Calculated properties

With r²SCAN, we obtain for WMoO₆ [P4mm] an a-axis lattice constant of 5.295 Å and a c-axis lattice parameter of 4.014 Å.
With GGA-PBEsol, we obtain for SrPbHf₂O₆ [I4̄2m] an a-axis lattice constant of 5.732 Å and a c-axis lattice parameter of 8.291 Å.
With GGA-PBEsol, we obtain for Te substituting for Br (next to 4 Cu) in AgCu3Cl2Br2 [Pm] (12.5% Te) an a-axis lattice constant of 6.544 Å, a unit cell dimension b of 3.894 Å, a c-axis lattice parameter of 6.882 Å, an average distance from the dopant site to its 4 nearest neighbors of 2.450 Å and a ΔV_atom/V_atom of 0.990 %.
With r²SCAN, we obtain for zinc replacing aluminum (next to 1 As, 1 P and 2 Sb) in Al₅GaP₂As₃Sb [Cm] (dopant: Zn, 20%) an a-axis lattice constant of 15.07 Å, a unit cell dimension b of 3.894 Å, a c-axis lattice parameter of 9.683 Å, an average distance from the dopant site to its 4 nearest neighbors of 2.524 Å and a ΔV_atom/V_atom of -1.109 %.
Calculations on NiAg₂Al₃ [P4/mmm] with GGA-PBE yield an a-axis lattice constant of 2.954 Å, a c-axis lattice parameter of 10.38 Å, a volumetric mass density of 6.515 g/cm3, a mean NN distance of 2.662 Å and a shortest interatomic distance of 2.507 Å.
Calculations on Co2Ni2Si7Ge [Fmm2] with GGA-PBE yield an a-axis lattice constant of 7.672 Å, a unit cell dimension b of 7.698 Å and a c-axis lattice parameter of 10.83 Å.
Calculations on aluminum replacing magnesium (site 2 of 2) in MgZn₂Te₃ [Cm] (dopant: Al, 16.7%) with r²SCAN yield an a-axis lattice constant of 16.31 Å, a unit cell dimension b of 4.397 Å, a c-axis lattice parameter of 10.52 Å, an average distance from the dopant site to its 4 nearest neighbors of 2.665 Å and a ΔV_atom/V_atom of 0.016 %.
With r²SCAN, we obtain for chlorine replacing sulfur (4-fold site) in Chevrel-phase LaMo₆S₈ (substituted fraction x = 1/16) an a-axis lattice constant of 9.259 Å, a c-axis lattice parameter of 11.52 Å, an average distance from the dopant site to its 4 nearest neighbors of 2.598 Å and a ΔV_atom/V_atom of 1.034 %.